VCo₂ in Immm; PET-OMat-S (machine-learned potential) (remark: without LO-TO splitting); top optical phonon: 249 cm⁻¹
RbLiZnS₂ in I4̄m2; SCAN+rVV10; computed smallest direct gap: 3.183 eV
anti-K2NiF4-type Ca₄Bi₂O, +2.4% shear strain between [001] and [100]; r²SCAN; computed smallest direct gap: 1.485 eV
YbH₄As₂ in I4₁/amd; DD-r2SCANH (remark: 4f levels left out); computed band gap: 3.41 eV
Ti₂Cd in P6₃/mmc; r²SCAN; bulk modulus: 104 GPa
NbMo₂Ge₂Si₄ in Fmm2; WC+SOC; density of states within about 0.2 eV of the Fermi level: 0.321 states/eV per atom
AsSeF in P2₁; AFQMC; cohesive energy: 3.102 eV/atom
Ru₃Ni in P4/mmm; PET-OMat-S (machine-learned potential); bulk modulus: 261 GPa
Sn₂TiS₃Te₃ in P3m1; r2SCAN+rVV10; density: 5.341 g/cm³; mean distance from the Ti site to its 3 nearest neighbours: 2.449 Å
NbW₃NiSi₇ in Pmm2; r²SCAN (remark: doubtful: it includes the strain energy of another functional's geometry); energy of formation: 0.16 eV per atom
W2Cu5Pt7Au2 in I-42m; GGA-PBEsol; energy of formation: -0.07 eV per atom
EuMg₂AgSi in I4mm; GGA-PBEsol; density: 5.108 g/cm³; mean distance to the nearest neighbour: 2.729 Å; lattice constant a: 4.288 Å; lattice constant c: 11.90 Å; mean distance from the Eu site to its 16 nearest neighbours: 3.475 Å
C₁₀H₁₂N₂O₈Se₂ in P1̄; r2SCAN0; computed band gap: 6.20 eV
Cs₂SiF₆ in Fm3̄m; LDA; mean electronic relative permittivity: 2.072; long-wavelength refractive index (mean over directions): 1.440; birefringence (extraordinary less ordinary index): 0.000 [observed: refractive index 1.391 (cubic, at 589 nm)]
VCo₅Ga₆ in Immm; SOGGA (remark: doubtful: it includes the strain energy of another functional's geometry); energy of formation: -0.31 eV per atom
CdZn₃Se₃Te in Ima2; GAM; volume: 28.1 Å³ per atom